Simulation summary

revTPSS run on Cu2SnS3 (space group Cm), Cm-type ordering finished: electronic density of states near the Fermi level (within about 0.4 eV) = 0.339 states/eV per atom
DFT (PBEsol) run on Mo2Cr2CN3 (space group P-6m2), P-6m2 ordered phase, 15% dissimilar pairs finished: electronic density of states near the Fermi level (within about 0.4 eV) = 0.528 states/eV per atom, relative energy E_rel (reference: P3m1 ordering) = 17.57 meV atom⁻¹
r2SCAN meta-GGA run on La3Ru8B6 (space group Fmmm), under +1.8% shear between [100] and [001] finished: electronic density of states near the Fermi level (within about 0.4 eV) = 0.639 states/eV per atom, E(ε) − E(0) = 0.732 meV atom⁻¹, tangential stress = 1.280 GPa
PW91 run on Hf3Si3As8 (space group Imm2) finished: electronic density of states near the Fermi level (within about 0.4 eV) = 0.376 states/eV per atom
DFT-LDA run on NbZr3O8 (space group I4/mmm) finished: electronic density of states near the Fermi level (within about 0.4 eV) = 0.332 states/eV per atom
DFT (PBEsol) run on TiTaW2Co12 (space group Amm2), ε_biax = +1.5% in the (001) plane, all other strains zero finished: electronic density of states near the Fermi level (within about 0.4 eV) = 1.014 states/eV per atom, mean in-plane stress σ∥ (positive = tensile) = 9.424 GPa
r2SCAN meta-GGA run on Pb2Si6CGe7 (space group P3m1) finished: electronic density of states near the Fermi level (within about 0.4 eV) = 0.162 states/eV per atom
r2SCAN meta-GGA run on Hf2W2AlC3 (space group P-3m1), +1.5% equibiaxial strain in (0001) finished: electronic density of states near the Fermi level (within about 0.4 eV) = 0.303 states/eV per atom, E(ε) − E(0) = 8.579 meV atom⁻¹, mean in-plane stress σ∥ (positive = tensile) = 6.640 GPa